Compound; Symmetry; System; Method; Remark; Result
B2 AlPd; -; Cd_Al, 1 in 16; MACE-MPA-0 (machine-learned potential); -; substitutional energy 1.05 eV
HgTlCl₃(010) surface; Pnma, orthorhombic; 8.6 Å film; HISS; -; ionization potential 7.61 eV
beta-silver aluminum oxide; -; Cd_Al, 1 in 8; r2SCAN meta-GGA; -; "a-axis lattice constant 5.501 angstrom; lattice constant b 6.982 angstrom; unit-cell parameter c 5.449 angstrom; average bond length at the dopant site (4 nearest neighbors) 2.152 angstrom; change in average atomic volume 2.680 %"
Sc4Sb3Te; Cmmm; Hf substituting for Sc (next to 5 Sb and 1 Te), 1 in 16; GAM; -; density of states within about 0.4 eV of the Fermi energy 0.404 states/eV per atom
Ga₇P₃As₂Sb₂; P1, triclinic; V_Sb⁰ (site 2 of 2), 28-atom cell, from the pure elements; HSE06 hybrid DFT; doubtful: it includes the strain energy of another functional's geometry; formation energy E_f 2.92 eV
Pd₃Mg₂As₂; C2/m, monoclinic; -; LAK; -; density of states within about 0.4 eV of the Fermi energy 0.355 states/eV per atom
AuPd₂Ca₄; R3̄m, rhombohedral; -; r²SCAN+SOC; -; density of states within about 0.4 eV of the Fermi energy 0.485 states/eV per atom
PbFAt; -; Sb_Pb in a sheet, 1 in 8; HSE06 hybrid DFT; -; "calculated largest energy gap near the Fermi level 1.355 eV; calculated ε(lowest unoccupied) − ε(highest occupied) 1.355 eV; M_tot per cell 1 μB; largest atomic spin magnetic moment 0.572 μB"
Ti6ZnBi; Pm-3; In substituting for Bi, 1 in 4; HSE06 hybrid DFT; -; density of states within about 0.4 eV of the Fermi energy 0.976 states/eV per atom
Se₁₈S₈I; P1, triclinic; close pair; rVV10; -; E_int of the pair (< 0 for attraction) -0.806 eV
IrTi₃O; Cmcm, orthorhombic; Pb_Ir, 1 in 6; r2SCAN meta-GGA; -; substitutional energy 2.97 eV
thortveitite (Sc2Si2O7); C2/m; Zn substituting for Si, 1 in 8; BEEF-vdW; doubtful: it includes the strain energy of another functional's geometry; substitutional energy 8.66 eV
GeO2; I-42d; neutral He interstitial, 24-atom cell, Ge-rich; PET-OMat-S (machine-learned potential); -; formation energy E_f 0.26 eV
Zr₄N₅(100) surface; I4/m, tetragonal; 10.8 Å film; MS0; doubtful: it includes the strain energy of another functional's geometry; surface energy σ 1.30 J/m2
Ga₇P₃As₃Sb; R3m, rhombohedral; Sn_Ga (site 5 of 7), 1 in 21; DFT (PBEsol); doubtful: it relaxed to a cell whose proportions differ from the given one's by over 8%; calculated ε(lowest unoccupied) − ε(highest occupied) 0.000 eV
GaBa₆Sb₂; P6̄2m, hexagonal; -; PET-MAD-S 1.6 (machine-learned potential); -; formation enthalpy -0.89 eV per atom
LiNi2P2; I4/mmm; Cd substituting for Li, 1 in 5; PET-MAD-S 1.6 (machine-learned potential); -; substitutional energy 1.87 eV
La₂Sr(101̄0) surface; P3̄m1, trigonal; 9.8 Å film; SevenNet-0 (machine-learned potential); -; surface energy σ 0.24 J/m2
WMg₃O₆; R3̄, rhombohedral; -; DFT (PBEsol); -; "elastic constant C13 95.81 GPa; elastic constant C33 200.9 GPa; elastic constant C44 75.73 GPa; Poisson's ratio from the Hill-averaged bulk and shear moduli 0.290"
NbTaBa₄Li₆N₈; C2, monoclinic; -; PET-OMAD-S (machine-learned potential); -; bulk modulus K 65 GPa
Bi₃Ag₄SbO₄S₄; I4mm, tetragonal; -; SevenNet-l3i5+D3(BJ) (machine-learned potential); doubtful: the cell and its end members may not have kept one structure; AgBiOS–AgSbOS mixing energy (P4/nmm endmembers as reference) -12.59 meV/atom
magnesium nitride; Ia3̄, cubic; Fe_Mg, 1 in 24; PBEsol+DMFT; -; "max. long-lived d moment (PM state) 3.786 μB; largest unscreened (instantaneous) d-shell local moment 3.825 μB"
PtCo₇La₂Si₂; C2/m, monoclinic; -; DFT-LDA; -; "density of states within about 0.4 eV of the Fermi energy 1.198 states/eV per atom; DOS spin polarization near EF -42.11 %; largest atomic spin magnetic moment 0.836 μB"
Cu₂Li₃Ni₇; Pmm2, orthorhombic; -; WC; doubtful: it includes the strain energy of another functional's geometry; Ni₇Cu₅–Ni₇Li₅ mixing energy (Pmm2 endmembers as reference) -24.16 meV/atom